First-principles data

| Crystal | Space group | Case | Functional | Average volume per atom [Å³ per atom] |
|---|---|---|---|---|
| CaSc5V3 | P4/nmm, #129 | - | r2SCAN | 22.4 |
| GeSbSe | P-3m1, #164 | - | r²SCAN+rVV10 | 27.7 |
| MnSi2B2O8 | P-3, #147 | - | r²SCAN+U | 10.0 |
| DyZr3N2 | P2/m, #10 | - | r2SCAN | 17.0 |
| HfIrZnAl | F-43m, #216 | - | r2SCAN | 15.6 |
| Ti2MnNiSi2 | P21/m, #11 | - | r²SCAN+rVV10 | 13.4 |
| InTiN2 | P3 | - | r2SCAN | 12.9 |
| ScPtZn2 | P4/mmm, #123 | - | r2SCAN | 16.0 |
| Ni2In2O5 | C2/c, #15 | - | r²SCAN+U | 11.2 |
| VBN2 | P63mc | - | r2SCAN | 7.4 |
| Li6LaAs3 | R-3m, #166 | - | r2SCAN | 17.3 |
| LiBC7 | Pnma, #62 | - | r2SCAN | 9.3 |
| Sc2WN4 | Fmm2, #42 | - | r2SCAN | 12.3 |
| InAlSe3 | P61, #169 | - | r²SCAN+rVV10 | 26.5 |
| SbAsSe4 | P21, #4 | - | r²SCAN+rVV10 | 26.9 |
| CoFeSe3 | R3c, #161 | - | r²SCAN+rVV10 | 16.7 |
| HfMoRu | P21/m, #11 | - | r2SCAN | 16.4 |
| La3O4F | P-1 | - | r2SCAN | 17.8 |
| NiCu6Sn | P21/m | - | r2SCAN | 12.7 |
| Mn5Ge2SiB | Cmcm, #63 | - | r2SCAN | 12.1 |
| Hf2B | C2/m | - | r2SCAN | 16.2 |
| Ba2MoN2 | C2/m, #12 | - | r2SCAN | 22.4 |
| RhOSe | P-1 | - | r²SCAN+rVV10 | 14.9 |
| Cr3BC | Pnma, #62 | no spin | r2SCAN | 9.1 |
| MgCo2O3 | C2/m | - | r²SCAN+U | 9.6 |
| Mn3RuGaSb5 | P3m1, #156 | - | r²SCAN+rVV10 | 21.6 |
| HfZrSnO5 | P21/c, #14 | - | r²SCAN+rVV10 | 13.4 |
| Y3GeTaCl5 | I-4m2, #119 | - | r²SCAN+rVV10 | 23.1 |
| Ta3WBe5B3 | P-6m2 | - | r2SCAN | 10.0 |
| chalcopyrite ZnSnN2 | I-42d | - | r²SCAN+rVV10 | 13.4 |
| Bi2CrS4 | P63/mmc, #194 | - | r²SCAN+rVV10 | 23.6 |
| BiV3O6 | Pna21 | - | r²SCAN+U+rVV10 | 11.6 |